DFT results

the gas-phase reaction Ti(NMe2)2(OH)2 → Ti(NMe2)(OH)2 + NMe2 was studied in a collision-limit estimate on CCSD(T)//PBE0-D3(BJ) (remark: not checked against measurements), where its log10 of the upper-bound first-order rate constant (s⁻¹) in the high-pressure limit at 200 °C equals -15.3, its log10 of the upper-bound first-order rate constant (s⁻¹) in the high-pressure limit at 300 °C equals -9.2 and its log10 of the upper-bound first-order rate constant (s⁻¹) in the high-pressure limit at 400 °C equals -5.0.
Within a collision-limit estimate on PBE0-D3(BJ), the gas-phase reaction Hf(NMe2)3(O2CH) → Hf(NMe2)3 + O2CH (remark: not checked against measurements; the functionals disagree widely) is found to have a log10 of the upper-bound first-order rate constant (s⁻¹) in the high-pressure limit at 200 °C of -40.1, a log10 of the upper-bound first-order rate constant (s⁻¹) in the high-pressure limit at 300 °C of -29.7 and a log10 of the upper-bound first-order rate constant (s⁻¹) in the high-pressure limit at 400 °C of -22.4.
the gas-phase reaction AgCl(NH3) → AgCl + NH3 was studied in a collision-limit estimate on ωB97M-V//PBE0-D3(BJ) (remark: not checked against measurements), where its log10 of the upper-bound first-order rate constant (s⁻¹) in the high-pressure limit at 200 °C equals 4.2, its log10 of the upper-bound first-order rate constant (s⁻¹) in the high-pressure limit at 300 °C equals 6.4 and its log10 of the upper-bound first-order rate constant (s⁻¹) in the high-pressure limit at 400 °C equals 8.0.
the gas-phase reaction TaCl3(NH2)2 → TaCl2(NH2)2 + Cl was studied in a collision-limit estimate on PBE0-D3(BJ) (remark: not checked against measurements), where its log10 of the upper-bound first-order rate constant (s⁻¹) in the high-pressure limit at 200 °C equals -25.4, its log10 of the upper-bound first-order rate constant (s⁻¹) in the high-pressure limit at 300 °C equals -17.9 and its log10 of the upper-bound first-order rate constant (s⁻¹) in the high-pressure limit at 400 °C equals -12.7.
the gas-phase reaction SeMe(NMe2) → SeMe + NMe2 was studied in a collision-limit estimate on PBE0-D3(BJ) (remark: not checked against measurements), where its log10 of the upper-bound first-order rate constant (s⁻¹) in the high-pressure limit at 200 °C equals -2.2, its log10 of the upper-bound first-order rate constant (s⁻¹) in the high-pressure limit at 300 °C equals 1.4 and its log10 of the upper-bound first-order rate constant (s⁻¹) in the high-pressure limit at 400 °C equals 4.0.
the gas-phase reaction ZnH(OtBu) → Zn(OtBu) + H was studied in a collision-limit estimate on PBE0-D3(BJ) (remark: not checked against measurements), where its log10 of the upper-bound first-order rate constant (s⁻¹) in the high-pressure limit at 200 °C equals -19.3, its log10 of the upper-bound first-order rate constant (s⁻¹) in the high-pressure limit at 300 °C equals -13.0 and its log10 of the upper-bound first-order rate constant (s⁻¹) in the high-pressure limit at 400 °C equals -8.6.
the gas-phase reaction InCl3(OMe2) → InCl3 + Me2O was studied in a collision-limit estimate on ωB97M-V//PBE0-D3(BJ) (remark: not checked against measurements), where its log10 of the upper-bound first-order rate constant (s⁻¹) in the high-pressure limit at 200 °C equals 6.6, its log10 of the upper-bound first-order rate constant (s⁻¹) in the high-pressure limit at 300 °C equals 8.5 and its log10 of the upper-bound first-order rate constant (s⁻¹) in the high-pressure limit at 400 °C equals 9.8.
the gas-phase reaction InF3(NHMe2) → InF3 + HNMe2 was studied in a collision-limit estimate on ωB97M(2)//PBE0-D3(BJ) (remark: not checked against measurements), where its log10 of the upper-bound first-order rate constant (s⁻¹) in the high-pressure limit at 200 °C equals 0.0, its log10 of the upper-bound first-order rate constant (s⁻¹) in the high-pressure limit at 300 °C equals 3.1 and its log10 of the upper-bound first-order rate constant (s⁻¹) in the high-pressure limit at 400 °C equals 5.3.
Within a collision-limit estimate on r²SCAN-D4//PBE0-D3(BJ), the gas-phase reaction Cr(vtms)(CO)5 → Cr(vtms)(CO)4 + CO (vtms: vinyltrimethylsilane) (remark: not checked against measurements) is found to have a log10 of the upper-bound first-order rate constant (s⁻¹) in the high-pressure limit at 200 °C of 2.5, a log10 of the upper-bound first-order rate constant (s⁻¹) in the high-pressure limit at 300 °C of 5.1 and a log10 of the upper-bound first-order rate constant (s⁻¹) in the high-pressure limit at 400 °C of 7.0.
the gas-phase reaction SiPh4 → SiPh3 + Ph was studied in a collision-limit estimate on PBE0-D3(BJ) (remark: not checked against measurements), where its log10 of the upper-bound first-order rate constant (s⁻¹) in the high-pressure limit at 200 °C equals -23.9, its log10 of the upper-bound first-order rate constant (s⁻¹) in the high-pressure limit at 300 °C equals -16.1 and its log10 of the upper-bound first-order rate constant (s⁻¹) in the high-pressure limit at 400 °C equals -10.6.
the gas-phase reaction SiBr(NMe2)3 → SiBr(NMe2)2 + NMe2 was studied in a collision-limit estimate on CCSD(T)//PBE0-D3(BJ) (remark: not checked against measurements), where its log10 of the upper-bound first-order rate constant (s⁻¹) in the high-pressure limit at 200 °C equals -25.2, its log10 of the upper-bound first-order rate constant (s⁻¹) in the high-pressure limit at 300 °C equals -17.3 and its log10 of the upper-bound first-order rate constant (s⁻¹) in the high-pressure limit at 400 °C equals -11.8.
Within a collision-limit estimate on PBE0-D3(BJ), the gas-phase reaction W(CO)5 → W(CO)4 + CO (remark: not checked against measurements) is found to have a log10 of the upper-bound first-order rate constant (s⁻¹) in the high-pressure limit at 200 °C of -3.4, a log10 of the upper-bound first-order rate constant (s⁻¹) in the high-pressure limit at 300 °C of 0.4 and a log10 of the upper-bound first-order rate constant (s⁻¹) in the high-pressure limit at 400 °C of 3.0.
the gas-phase reaction PCl2(NCO) → PCl2 + NCO was studied in a collision-limit estimate on ωB97M(2)//PBE0-D3(BJ) (remark: not checked against measurements), where its log10 of the upper-bound first-order rate constant (s⁻¹) in the high-pressure limit at 200 °C equals -20.9, its log10 of the upper-bound first-order rate constant (s⁻¹) in the high-pressure limit at 300 °C equals -14.0 and its log10 of the upper-bound first-order rate constant (s⁻¹) in the high-pressure limit at 400 °C equals -9.3.
Within a collision-limit estimate on ωB97M-V//PBE0-D3(BJ), the gas-phase reaction SnCl3(NEtMe) → SnCl2(NEtMe) + Cl (remark: not checked against measurements) is found to have a log10 of the upper-bound first-order rate constant (s⁻¹) in the high-pressure limit at 200 °C of -18.4, a log10 of the upper-bound first-order rate constant (s⁻¹) in the high-pressure limit at 300 °C of -12.1 and a log10 of the upper-bound first-order rate constant (s⁻¹) in the high-pressure limit at 400 °C of -7.7.
the gas-phase reaction GaH2(vinyl) → GaH2 + vinyl was studied in a collision-limit estimate on PBE0-D3(BJ) (remark: not checked against measurements), where its log10 of the upper-bound first-order rate constant (s⁻¹) in the high-pressure limit at 200 °C equals -19.5, its log10 of the upper-bound first-order rate constant (s⁻¹) in the high-pressure limit at 300 °C equals -12.9 and its log10 of the upper-bound first-order rate constant (s⁻¹) in the high-pressure limit at 400 °C equals -8.3.
the gas-phase reaction La(NCO)3 → La(NCO)2 + NCO was studied in a collision-limit estimate on CCSD(T)//PBE0-D3(BJ) (remark: not checked against measurements), where its log10 of the upper-bound first-order rate constant (s⁻¹) in the high-pressure limit at 200 °C equals -37.1, its log10 of the upper-bound first-order rate constant (s⁻¹) in the high-pressure limit at 300 °C equals -27.4 and its log10 of the upper-bound first-order rate constant (s⁻¹) in the high-pressure limit at 400 °C equals -20.6.
the gas-phase reaction Cd(NMe2)2 → Cd(NMe2) + NMe2 was studied in a collision-limit estimate on PBE0-D3(BJ) (remark: not checked against measurements), where its log10 of the upper-bound first-order rate constant (s⁻¹) in the high-pressure limit at 200 °C equals -1.2, its log10 of the upper-bound first-order rate constant (s⁻¹) in the high-pressure limit at 300 °C equals 2.5 and its log10 of the upper-bound first-order rate constant (s⁻¹) in the high-pressure limit at 400 °C equals 5.1.
Within a collision-limit estimate on ωB97M-V//PBE0-D3(BJ), the gas-phase reaction Co(vtms)(CO)2(NO) → Co(vtms)(CO)(NO) + CO (vtms: vinyltrimethylsilane) (remark: not checked against measurements; the functionals disagree widely; spin-contaminated) is found to have a log10 of the upper-bound first-order rate constant (s⁻¹) in the high-pressure limit at 200 °C of 9.6, a log10 of the upper-bound first-order rate constant (s⁻¹) in the high-pressure limit at 300 °C of 11.1 and a log10 of the upper-bound first-order rate constant (s⁻¹) in the high-pressure limit at 400 °C of 12.1.
Within a collision-limit estimate on CCSD(T)//PBE0-D3(BJ), the gas-phase reaction [Pb(OH)2]2 → 2 Pb(OH)2 (remark: not checked against measurements) is found to have a log10 of the upper-bound first-order rate constant (s⁻¹) in the high-pressure limit at 200 °C of 0.3, a log10 of the upper-bound first-order rate constant (s⁻¹) in the high-pressure limit at 300 °C of 3.5 and a log10 of the upper-bound first-order rate constant (s⁻¹) in the high-pressure limit at 400 °C of 5.8.
the gas-phase reaction [InMe2(NEt2)]2 → 2 InMe2(NEt2) was studied in a collision-limit estimate on r²SCAN-D4//PBE0-D3(BJ) (remark: not checked against measurements), where its log10 of the upper-bound first-order rate constant (s⁻¹) in the high-pressure limit at 200 °C equals -1.2, its log10 of the upper-bound first-order rate constant (s⁻¹) in the high-pressure limit at 300 °C equals 2.4 and its log10 of the upper-bound first-order rate constant (s⁻¹) in the high-pressure limit at 400 °C equals 5.0.
Within a collision-limit estimate on r²SCAN-D4//PBE0-D3(BJ), the gas-phase reaction Ge(NEt2)4 → Ge(NEt2)3 + NEt2 (remark: not checked against measurements) is found to have a log10 of the upper-bound first-order rate constant (s⁻¹) in the high-pressure limit at 200 °C of -6.8, a log10 of the upper-bound first-order rate constant (s⁻¹) in the high-pressure limit at 300 °C of -1.8 and a log10 of the upper-bound first-order rate constant (s⁻¹) in the high-pressure limit at 400 °C of 1.6.
the gas-phase reaction GeMe → Ge + Me was studied in a collision-limit estimate on PBE0-D3(BJ) (remark: not checked against measurements), where its log10 of the upper-bound first-order rate constant (s⁻¹) in the high-pressure limit at 200 °C equals -12.0, its log10 of the upper-bound first-order rate constant (s⁻¹) in the high-pressure limit at 300 °C equals -7.2 and its log10 of the upper-bound first-order rate constant (s⁻¹) in the high-pressure limit at 400 °C equals -3.7.
the gas-phase reaction [MoI4]2 → 2 MoI4 was studied in a collision-limit estimate on ωB97M-V//PBE0-D3(BJ) (remark: not checked against measurements; a ground state's spin is unsure), where its log10 of the upper-bound first-order rate constant (s⁻¹) in the high-pressure limit at 200 °C equals 12.8.
the gas-phase reaction [GaH2(OiPr)]2 → 2 GaH2(OiPr) was studied in a collision-limit estimate on PBE0-D3(BJ) (remark: not checked against measurements), where its log10 of the upper-bound first-order rate constant (s⁻¹) in the high-pressure limit at 200 °C equals -0.3, its log10 of the upper-bound first-order rate constant (s⁻¹) in the high-pressure limit at 300 °C equals 3.4 and its log10 of the upper-bound first-order rate constant (s⁻¹) in the high-pressure limit at 400 °C equals 5.9.